Calculated properties

- 4H-carborundum, vacancy–Al complex (V_C–Al_Si), Si at the h site, C at the k site, total moment 0 μB for q = -1 and 1 μB for q = -2, metastable geometry for q = -1: DD-r²SCAN (remark: the spin is unsure; a lower electronic state was found; such values missed their lab check) emission width at 0 K (hole capture at charge -2) 0.38 eV
- baddeleyite-type hafnium(IV) oxide, N–Ti complex (N_i–Ti_Hf), net spin moment: 0 μB for charge -1, 1 μB for charge -2, metastable defect configuration for charge -1: HISS (remark: one charge is never the lowest (negative U); such values missed their lab check) emission width at 0 K (electron capture at charge -1) 0.60 eV
- wurtzite aluminium nitride (space group #186), Re dopant on an Al site (Re_Al), net spin moment: 4 μB for charge 0, 5 μB for charge -1, metastable defect configuration for charge 0: DD-r²SCAN (remark: such values missed their lab check) emission width at 0 K (electron capture at charge 0) 0.47 eV, emission width at 0 K (hole capture at charge -1) 0.46 eV
- rutile tin(IV) oxide, Mn dopant on a Sn site (Mn_Sn), μ_tot(q = 0) = 3 μB, μ_tot(q = -1) = 4 μB: HISS (remark: such values missed their lab check) emission width at 0 K (hole capture at charge -1) 0.57 eV
- wurtzite GaN (space group P63mc), P on N's site next to interstitial Ga, net spin 1 μB at charge +2 and 0 μB at charge +1: DD-r²SCAN (remark: one charge is never the lowest (negative U); such values missed their lab check) emission width at 0 K (electron capture at charge +2) 0.36 eV, emission width at 0 K (hole capture at charge +1) 0.39 eV
- hexagonal La2O3 (space group P-3m1), Sn on La's site, net spin 0 μB at charge -1 and 1 μB at charge -2, in a metastable form at charge -1: HSE06 (remark: one charge is never the lowest (negative U); one vibration describes it poorly; the host also self-traps holes; such values missed their lab check) emission width at 0 K (hole capture at charge -2) 0.39 eV
- rutile titanium(IV) oxide, Cr dopant on a Ti site (Cr_Ti), μ_tot(q = +2) = 0 μB, μ_tot(q = +1) = 1 μB: DD-r²SCAN (remark: a lower electronic state was found; depends on the cell's size; such values missed their lab check) emission width at 0 K (electron capture at charge +2) 0.51 eV
- antiferrodistortive strontium titanium trioxide, Rh dopant on a Ti site (Rh_Ti), μ_tot(q = +1) = 2 μB, μ_tot(q = 0) = 1 μB: r2SCAN (remark: depends on the cell's size; may include a distortion of the host itself; such values missed their lab check) emission width at 0 K (electron capture at charge +1) 0.50 eV